Calculated properties

trivanadium silicide (P4/mmm) / DFT-r2SCAN / formation energy -0.4 eV/atom [lab value: V3Si (A15, Pm-3n): formation enthalpy = -37 kcal/mol (298 K)]
titanium trialuminide (P6_3/mmc) / LAK (remark: doubtful: it includes the strain energy of another functional's geometry) / formation energy -0.3 eV/atom [lab value: TiAl3 (I4/mmm): formation enthalpy = -34 kcal/mol]
Zr3InC (Pm-3m) / DFT-r2SCAN / formation energy -0.7 eV/atom
Pb2Mg4BaSi (P4/mmm) / DFT-HSE06 / formation energy -0.3 eV/atom
BaCaSr4In2O2 (I4/mmm) / DFT-PBEsol / formation energy -1.3 eV/atom
HfAg2Cl6 (R-3) / AM05 / formation energy -1.1 eV/atom
copper(I) tetrabromoaluminate (I-4) / MS-PBEl (remark: doubtful: it includes the strain energy of another functional's geometry) / formation energy -0.9 eV/atom
In2AlP2As (P3m1) / PET-MAD-S 1.6 (machine-learned potential) / formation energy -0.5 eV/atom
strontium hexafluoroplumbate (Fm-3m) / WC / formation energy -2.7 eV/atom
Au3AgBa4As2P2 (Imm2) / DFT-PBEsol (remark: doubtful: it relaxed to a cell whose proportions differ from the given one's by over 8%) / formation energy -0.9 eV/atom
Hf2VNbN4 (P3m1) / r2SCAN+rVV10 / formation energy -1.6 eV/atom
Zn3Zr2Si (Pmm2) / SG4 / formation energy -0.5 eV/atom